Computed values

the Si diffusion step via Si(0)–Si(3+)–O at the Si(001)–SiO2 interface with roughness (entry 25, with Si–Si distance 2.37 Å and Si–O–Si angle 141°) was studied in HSE06, where its formation energy referenced to the atom in crystalline Si equals 3.50 eV, its final-state energy relative to the initial state of the hop equals 0.04 eV and its migration energy barrier equals 1.55 eV.
an atom of gallium migrating along Si(0)–Si(II)–O at the model A (001) Si–SiO2 interface (entry 57, 2.32 Å Si–Si bond, 148° Si–O–Si angle) was studied in r2SCAN (CP2K, relaxed, mesh: 1, repeats: 2x2x1, spin orbit: False), where its formation energy referenced to the atom in crystalline Si equals 2.93 eV.
the hop of sulfur along the 144° Si(II)–O–Si(III) linkage (site 28) in Si(110)/SiO2 interface model C was studied in HSE06, where its formation energy referenced to the atom in crystalline Si equals 0.32 eV, its final-state energy relative to the initial state of the hop equals 0.470 eV and its migration energy barrier equals 1.17 eV.
Within PET-MAD (a learned potential), P hopping along Si²⁺-O-Si²⁺ at a Si(110)/SiO2 interface, model A (across 24: Si-O-Si 146°) is found to have a formation energy referenced to the atom in crystalline Si of 3.85 eV.
Pb migration along the O–Ge–O path (Ge substituting for Si⁴⁺) at the Si(001)/SiO2 interface (model A, around site 8, Si–O–Si angles of 134° and 125°) was studied in HSE06, where its formation energy referenced to the atom in crystalline Si equals 1.61 eV, its final-state energy relative to the initial state of the hop equals -0.940 eV and its migration energy barrier equals 0.21 eV.
Within HSE06, As hopping along Se(for Si⁰)-Si¹⁺-O at a Si(110)/SiO2 interface, model A (entry 27: Si-Si 2.33 Å, Si-O-Si 143°) at -1.2% strain is found to have a formation energy referenced to the atom in crystalline Si of 1.08 eV, a final-state energy relative to the initial state of the hop of 2.09 eV and a migration energy barrier of 2.19 eV.
Within HSE06, the O–Si(IV)–O diffusion step for germanium at a roughened interface between Si(001) and SiO2 (around site 8, with Si–O–Si angles of 128° and 133°) is found to have a formation energy referenced to the atom in crystalline Si of 2.69 eV.
Within PET-MAD (a learned potential), As migration along Si⁴⁺-O-Si⁴⁺ in amorphous SiO2 (model A, across site 1, Si-O-Si angle 119°) is found to have a formation energy referenced to the atom in crystalline Si of 3.95 eV.
the B diffusion hop via Se_O–Si⁴⁺–O in Si(111)/SiO2 interface model D (around site 27, ∠Si–O–Si = 148° and 131°) was studied in HSE06 (VASP, on relaxed structures), where its formation energy referenced to the atom in crystalline Si equals 0.86 eV.
the Mg hop along O–Sn_Si–O at Si(110)/SiO2 (model B, site 23, Sn at the Si⁴⁺ position, θ(Si–O–Si) = 139°, 128°) was studied in HSE06, where its formation energy referenced to the atom in crystalline Si equals -5.08 eV, its final-state energy relative to the initial state of the hop equals 2.13 eV and its migration energy barrier equals 2.58 eV.
Within HSE06, Pt hopping along Si²⁺-O-Si⁴⁺ at a Si(110)/SiO2 interface, model D (across 30: Si-O-Si 163°) at +0.5% strain is found to have a formation energy referenced to the atom in crystalline Si of 2.25 eV and a migration energy barrier of 0.6 eV.
Within PET-MAD (a learned potential), the H hop via O-Si⁴⁺-O (Si(001)/SiO2 interface, model B, around site 30, ∠Si-O-Si 153°/157°, strain ε = +1.0%) is found to have a formation energy referenced to the atom in crystalline Si of 0.14 eV.